Computed values

With r2SCAN meta-GGA, we obtain for Sc6MgAl2 (#136) a number of electrons outside the atoms per formula unit of 0.34.
With r2SCAN meta-GGA, we obtain for V6Mo5Ni (#71) a formation enthalpy of -0.1 eV atom⁻¹.